DFT-r2SCAN gives monoclinic Sc4PTe2S (P2/m, No. 10) a plasma frequency of 3.16 eV, a v_F,rms of 4.33 ×10⁵ m/s, a product of electrical resistivity ρ and carrier mean free path λ of 22.5 ×10⁻¹⁶ Ω m², a smallest principal plasma frequency of 1.91 eV, a largest intraband plasma frequency of 3.75 eV and a ρλ along the most favorable axis of 16.5 ×10⁻¹⁶ Ω m². DFT-r2SCAN predicts that orthorhombic Nb2Ge (Pnma, No. 62) has a plasma frequency of 3.25 eV, a v_F,rms of 4.43 ×10⁵ m/s, a product of electrical resistivity ρ and carrier mean free path λ of 21.6 ×10⁻¹⁶ Ω m², a smallest principal plasma frequency of 2.77 eV, a largest intraband plasma frequency of 3.56 eV and a ρλ along the most favorable axis of 18.2 ×10⁻¹⁶ Ω m². DFT-r2SCAN predicts that orthorhombic Sc3VC3 (Cmcm, No. 63) has a plasma frequency of 1.08 eV, a v_F,rms of 2.83 ×10⁵ m/s, a product of electrical resistivity ρ and carrier mean free path λ of 134 ×10⁻¹⁶ Ω m², a smallest principal plasma frequency of 0.59 eV, a largest intraband plasma frequency of 1.42 eV and a ρλ along the most favorable axis of 79.5 ×10⁻¹⁶ Ω m². DFT-r2SCAN predicts that Ni6In2C (P4/mmm) has a plasma frequency of 3.32 eV, a v_F,rms of 2.70 ×10⁵ m/s, a product of electrical resistivity ρ and carrier mean free path λ of 14.2 ×10⁻¹⁶ Ω m², a smallest principal plasma frequency of 3.04 eV, a largest intraband plasma frequency of 3.46 eV and a ρλ along the most favorable axis of 13.2 ×10⁻¹⁶ Ω m². DFT-r2SCAN gives tetragonal NbV4Ni4P4 (I4/m, No. 87) a plasma frequency of 1.94 eV, a v_F,rms of 1.79 ×10⁵ m/s, a product of electrical resistivity ρ and carrier mean free path λ of 24.5 ×10⁻¹⁶ Ω m², a smallest principal plasma frequency of 1.92 eV, a largest intraband plasma frequency of 1.98 eV and a ρλ along the most favorable axis of 23.2 ×10⁻¹⁶ Ω m². DFT-r2SCAN gives BaLaAg4 (Pmmm) a plasma frequency of 3.97 eV, a v_F,rms of 4.40 ×10⁵ m/s, a product of electrical resistivity ρ and carrier mean free path λ of 15.4 ×10⁻¹⁶ Ω m², a smallest principal plasma frequency of 3.15 eV, a largest intraband plasma frequency of 4.44 eV and a ρλ along the most favorable axis of 13.4 ×10⁻¹⁶ Ω m². DFT-r2SCAN gives orthorhombic Rh5IrZn6 (Cmmm, No. 65) a plasma frequency of 6.85 eV, a v_F,rms of 7.19 ×10⁵ m/s, a product of electrical resistivity ρ and carrier mean free path λ of 7.93 ×10⁻¹⁶ Ω m², a smallest principal plasma frequency of 6.64 eV, a largest intraband plasma frequency of 7.09 eV and a ρλ along the most favorable axis of 7.50 ×10⁻¹⁶ Ω m². DFT-r2SCAN gives SrMgAl2Sn (Imm2) a plasma frequency of 3.05 eV, a v_F,rms of 5.50 ×10⁵ m/s, a product of electrical resistivity ρ and carrier mean free path λ of 31.2 ×10⁻¹⁶ Ω m², a smallest principal plasma frequency of 2.58 eV, a largest intraband plasma frequency of 3.48 eV and a ρλ along the most favorable axis of 26.0 ×10⁻¹⁶ Ω m². DFT-r2SCAN gives cubic Sc12Ni6Si (Im-3, No. 204) a plasma frequency of 1.60 eV, a v_F,rms of 1.20 ×10⁵ m/s, a product of electrical resistivity ρ and carrier mean free path λ of 28.1 ×10⁻¹⁶ Ω m² and a degree of transport spin polarisation of 8 %. DFT-r2SCAN gives AuCu3-type LaPb3 a plasma frequency of 6.44 eV, a v_F,rms of 8.58 ×10⁵ m/s and a product of electrical resistivity ρ and carrier mean free path λ of 11.3 ×10⁻¹⁶ Ω m². DFT-r2SCAN gives rhombohedral Rb2Sc(IO3)6 (R-3, No. 148) a plasma frequency of 0.65 eV, a v_F,rms of 0.83 ×10⁵ m/s, a product of electrical resistivity ρ and carrier mean free path λ of 101 ×10⁻¹⁶ Ω m², a smallest principal plasma frequency of 0.58 eV, a largest intraband plasma frequency of 0.68 eV and a ρλ along the most favorable axis of 93.7 ×10⁻¹⁶ Ω m². DFT-r2SCAN predicts that rhombohedral Sc8C3ON3 (R-3m, No. 166) has a plasma frequency of 2.60 eV, a v_F,rms of 2.70 ×10⁵ m/s, a product of electrical resistivity ρ and carrier mean free path λ of 23.8 ×10⁻¹⁶ Ω m², a smallest principal plasma frequency of 2.24 eV, a largest intraband plasma frequency of 2.76 eV and a ρλ along the most favorable axis of 22.3 ×10⁻¹⁶ Ω m².